Calculated properties

crystal, space group, system, theory, result
Cu4TiGeS6, Cm, -, r2SCAN, mean distance from S to its 4 nearest neighbours 2.288 Å
Zn2Hg4TeSSe4, Cm, 2 + 2 superlattice, r2SCAN, mean distance from S to its 4 nearest neighbours 2.492 Å; mean distance from Te to its 4 nearest neighbours 2.705 Å